## diffusion of the pair of substitutional S and a vacancy on Si sites along the Σ11 (113)[1-10] symmetric tilt grain boundary in fluorite NiSi2
DFT-r2SCAN results
remark: not checked against measurements
segregation energy relative to the same defect in bulk NiSi2 (negative = favourable): -1.37 eV

## diffusion of the interstitial C along the coincidence interface of Si-terminated NiSi2(111) with Ti-terminated TiN(111), lattices matched 7:12 by surface cells, in-plane rotation 10.9°, TiN lattice strained to fit by -2.8% and -2.8%
RPBE results
remark: the same calculation in r2SCAN missed its lab check; an idealized interface
segregation energy relative to the same defect in bulk NiSi2 (negative = favourable): -2.16 eV